a-GaZnO (Ga:Zn = 5:1), O atom (bonded to 2 Ga and 1 Zn; 3.90 Å from the defect) at an O vacancy holding two H (charge +2; as one H on metal and a hydroxyl; the missing O was bonded to 2 Ga and 1 Zn; nearest metals Ga at 1.8 Å, Ga at 2.1 Å, Zn at 2.5 Å, Ga at 2.9 Å and Ga at 3.1 Å); HSE06 on r²SCAN geometries (remark: such values missed their lab check; a learned potential made the glass); quadrupole coupling C_Q of ¹⁷O 5.58 MHz
H-passivated Si0.75Ge0.25(001)-2×1, except at the reaction site, pseudomorphic to Si with −1.0% in-plane strain, reaction Cl* + H* → HCl(g) (recombinative desorption) at neighbouring atoms of two dimers in one row (Si-Cl and Ge-H), in-plane supercell area 2.36 nm²; r²SCAN+rVV10 (remark: not checked against measurements; one random arrangement of the alloy); reaction energy (to the separated products) 2.91 eV; reaction energy (to the adsorbed products, before desorption) 2.71 eV; desorption energy of the gaseous product 0.20 eV
aqueous-phase rupture of the Si–Ge linkage in SiH(OH)2-GeH3, a cluster mimicking SiGe, by OH⁻ in the presence of N(CH3)4⁺, 3 additional explicit water molecules, 1 M preassociated etchant, associative pathway; PBE0-D3(BJ)/SMD//B3LYP-D4 (remark: this method missed its lab check); Gibbs energy of the reactant complex relative to the separated reactants (25 °C) -17.6 kJ/mol; Gibbs energy of the first transition state relative to the separated reactants (Si-O forms and 2 H transfers, 25 °C) 31.4 kJ/mol; Gibbs energy of the first intermediate relative to the separated reactants (adduct, 25 °C) 2.8 kJ/mol; Gibbs energy of the second intermediate relative to the separated reactants (with the bond broken and a new group on the center, 25 °C) -47.2 kJ/mol; Gibbs energy of the third transition state relative to the separated reactants (H transfer, 25 °C) -34.3 kJ/mol; Gibbs energy of the product complex relative to the separated reactants (25 °C) -98.9 kJ/mol
CuAu-I ordered InGaAs2 in P-4m2, S on As's site next to a vacancy of As, In and Ga in alternate (001) planes (the real alloy is mostly random), charge 0, C1 symmetry, atom: the defect's S, with 2 Ga and 1 In as neighbours; DFT (r2SCAN); on-site force constant (stiffest axis, with all other atoms held) 7.72 eV/Å²; on-site force constant (middle axis, with all other atoms held) 6.72 eV/Å²; on-site force constant (softest axis, with all other atoms held) 3.76 eV/Å²